Simulation summary

a-SiO2 slab with 4.1 surface OH per nm², HfCl4 adsorbed on a full inhibitor layer of butanoic acid (bound by nPrCOOH + OH* → C4H7O2* + H2O; 3.4 per nm²), less one molecule per cell,, slab cell with a surface area of 1.45 nm² / transition-state theory on ωB97M-V//r2SCAN+rVV10 (remark: not checked against measurements; one patch of a glass that a learned potential made; the slab has a lower form; with estimated vibrations) / Arrhenius activation energy for molecular desorption (250 °C): 2.03 eV / log10(k_des/s⁻¹) for molecular desorption at 150 °C: -6.2 / log10(k_des/s⁻¹) for molecular desorption at 250 °C: -1.6 / log10(k_des/s⁻¹) for molecular desorption at 350 °C: 1.6
a-HfO2 slab with 6.7 surface OH per nm², (cyclopentadienyl)tris(dimethylamido)hafnium adsorbed on a full inhibitor layer of ethanol (bound by EtOH + OH* → C2H5O* + H2O; 5.9 per nm²), less one molecule per cell,, slab cell with a surface area of 1.19 nm² / transition-state theory on r2SCAN+rVV10 (remark: not checked against measurements; one patch of a glass that a learned potential made; with estimated vibrations) / Arrhenius activation energy for molecular desorption (250 °C): 0.81 eV / log10 of the prefactor of molecular desorption in s⁻¹ at 250 °C: 19.1 / log10(k_des/s⁻¹) for molecular desorption at 150 °C: 9.4 / log10(k_des/s⁻¹) for molecular desorption at 250 °C: 11.3 / log10(k_des/s⁻¹) for molecular desorption at 350 °C: 12.5
clean Ru(0001) surface, (1,3-cyclohexadiene)(p-cymene)ruthenium adsorbed on a full inhibitor layer of bis(dimethylamino)dimethylsilane (bound by SiMe2(NMe2)2 → SiC6H17N2* + ½ H2; 1.9 per nm²), less one molecule per cell,, slab cell with a surface area of 1.57 nm² / transition-state theory on r2SCAN+rVV10 (remark: not checked against measurements; it binds more strongly between the inhibitors; rates may be too high at low temperature; with estimated vibrations) / Arrhenius activation energy for molecular desorption (250 °C): 1.32 eV / log10 of the prefactor of molecular desorption in s⁻¹ at 250 °C: 18.9 / log10(k_des/s⁻¹) for molecular desorption at 150 °C: 3.1 / log10(k_des/s⁻¹) for molecular desorption at 250 °C: 6.2 / log10(k_des/s⁻¹) for molecular desorption at 350 °C: 8.2
amorphous Si3N4 with 4.3 NH2 and 4.3 NH per nm², dichlorobis(cyclopentadienyl)hafnium adsorbed on a full inhibitor layer of acetic acid (bound by AcOH + NH2* → C2H3O2* + NH3; 4.3 per nm²), less one molecule per cell,, 1.16 nm² cell / transition-state theory on optB88-vdW//r2SCAN+rVV10 (remark: not checked against measurements; one patch of a glass that a learned potential made; the slab has a lower form; with estimated vibrations) / Arrhenius activation energy for molecular desorption (250 °C): 1.14 eV / log10(k_des/s⁻¹) for molecular desorption at 150 °C: 4.1 / log10(k_des/s⁻¹) for molecular desorption at 250 °C: 6.7 / log10(k_des/s⁻¹) for molecular desorption at 350 °C: 8.4
bare TiN(100), MoCl5 adsorbed on a full inhibitor layer of butylphosphonic acid (bound by BuPO3H2 → PC4H10O3* + ½ H2; 5.6 per nm²), less one molecule per cell,, 1.78 nm² cell / transition-state theory on optB88-vdW//r2SCAN+rVV10 (remark: not checked against measurements; each molecule is taken to wait as the bound ion; the adsorbed precursor is ionized, so this holds only at about one per cell; with estimated vibrations) / Arrhenius activation energy for molecular desorption (400 °C): 1.45 eV / log10(k_des/s⁻¹) for molecular desorption at 250 °C: 2.8 / log10(k_des/s⁻¹) for molecular desorption at 400 °C: 6.0 / log10(k_des/s⁻¹) for molecular desorption at 550 °C: 8.0
clean W(110) surface, H2O adsorbed on a full inhibitor layer of methanesulfonic acid (bound by MeSO3H → CH3SO3* + ½ H2; 6.1 per nm²), slab cell with a surface area of 1.48 nm² / transition-state theory on rev-vdW-DF2//r2SCAN+rVV10 (remark: r2SCAN+rVV10 missed its lab check on layers' densities and losses; includes a rearrangement of the surface) / Arrhenius activation energy for molecular desorption (250 °C): 1.29 eV / log10(k_des/s⁻¹) for molecular desorption at 150 °C: 1.2 / log10(k_des/s⁻¹) for molecular desorption at 250 °C: 4.1 / log10(k_des/s⁻¹) for molecular desorption at 350 °C: 6.1 / log10(k_des/s⁻¹) for molecular desorption at 450 °C: 7.5
bare a-Al2O3, aniline adsorbed, slab cell with a surface area of 1.11 nm² / transition-state theory on ωB97M-V//r2SCAN+rVV10 (remark: not checked against measurements; one patch of a glass that a learned potential made) / Arrhenius activation energy for molecular desorption (250 °C): 1.74 eV / log10(k_des/s⁻¹) for molecular desorption at 150 °C: -2.8 / log10(k_des/s⁻¹) for molecular desorption at 250 °C: 1.2 / log10(k_des/s⁻¹) for molecular desorption at 350 °C: 3.9 / log10(k_des/s⁻¹) for molecular desorption at 450 °C: 5.8
hydroxylated m-ZrO2(-111) with 4.5 × 10¹⁴ bridging OH/cm², MoCl5 adsorbed on a full inhibitor layer of aniline (bound by aniline + OH* → C6H6N* + H2O; 2.3 per nm²), less one molecule per cell,, slab cell with a surface area of 1.33 nm² / transition-state theory on HSE06-D3(BJ)//r2SCAN+rVV10 (remark: not checked against measurements; with estimated vibrations) / Arrhenius activation energy for molecular desorption (400 °C): 3.13 eV / log10(k_des/s⁻¹) for molecular desorption at 250 °C: -12.5 / log10(k_des/s⁻¹) for molecular desorption at 400 °C: -5.7 / log10(k_des/s⁻¹) for molecular desorption at 550 °C: -1.4
bare Mo(110), MoO2Cl2 adsorbed on a full inhibitor layer of benzaldehyde (bound by benzaldehyde → C7H5O* + ½ H2; 2.0 per nm²), less one molecule per cell,, 1.54 nm² cell / transition-state theory on r2SCAN+rVV10 (remark: not checked against measurements; with estimated vibrations) / Arrhenius activation energy for molecular desorption (400 °C): 4.85 eV / log10 of the prefactor of molecular desorption in s⁻¹ at 400 °C: 18.2 / log10(k_des/s⁻¹) for molecular desorption at 250 °C: -28.6 / log10(k_des/s⁻¹) for molecular desorption at 400 °C: -18.2 / log10(k_des/s⁻¹) for molecular desorption at 550 °C: -11.6